Calculations on pinacolborane adsorbed on methyl-terminated amorphous SiO2 with residual OH (2.8 Si-CH3 and 1.4 OH per nm²), a model of SiOCH (slab cell with a surface area of 1.45 nm²) with transition-state theory on optB88-vdW//r2SCAN+rVV10 (remark: not checked against measurements; one patch of a glass that a learned potential made; the slab may have a lower form) yield an activation energy for molecular desorption from the Arrhenius equation at 250 °C of 0.85 eV, a log10 of the first-order rate constant for molecular desorption in s⁻¹ at 150 °C of 7.2, a log10 of the first-order rate constant for molecular desorption in s⁻¹ at 250 °C of 9.1, a log10 of the first-order rate constant for molecular desorption in s⁻¹ at 350 °C of 10.4 and a log10 of the first-order rate constant for molecular desorption in s⁻¹ at 450 °C of 11.4.